Calculations on the etch step (*Si)2(*SiH)Si(OH) + H2O(g) → (*Si)(*SiH)Si(OH)2 + *SiH (H2O breaking the Si-Si back bond) on Si(100)-(2×1) bearing one H and one OH per dimer, with the OH groups lined up along one side of the row (1.18 nm² cell) with transition-state theory on RPBE//r²SCAN+rVV10 (remark: r2SCAN+rVV10 missed its lab check on barriers) yield a log10 r (r in s⁻¹ per free site) from the gas phase at 1 Torr, 25 °C of -22.8, a log10 r (r in s⁻¹ per free site) from the gas phase at 1 Torr, 250 °C of -12.2, a log10 r (r in s⁻¹ per free site) from the gas phase at 1 Torr, 600 °C of -6.5, a log10 k_ads→TS (s⁻¹) at 25 °C, adsorbed state as reactant of -15.8 and a log10 k_ads→TS (s⁻¹) at 250 °C, adsorbed state as reactant of -3.7. Calculations on the reaction O-Hf(C5H5)(NMe2)2* + O3 → O-Hf(NMe2)2(C5H5O3)* (oxidant's insertion; following O-H* + HfCp(NMe2)3 → O-Hf(C5H5)(NMe2)2* + HNMe2; the grafted Hf is bonded to one O of the surface) on α-cristobalite SiO2(101) with 4.9 single silanols per nm² (1.63 nm² cell) with transition-state theory on r²SCAN+rVV10 (remark: not checked against measurements; a lower path may exist; a spin crossing wasn't calculated; one determinant describes ozone poorly) yield a log10 r (r in s⁻¹ per free site), from the gas phase at 1 Torr and 100 °C of 3.0, a log10 r (r in s⁻¹ per free site), from the gas phase at 1 Torr and 200 °C of 2.5, a log10 r (r in s⁻¹ per free site), from the gas phase at 1 Torr and 300 °C of 2.3 and a log10 r (r in s⁻¹ per free site), from the gas phase at 1 Torr and 400 °C of 2.1.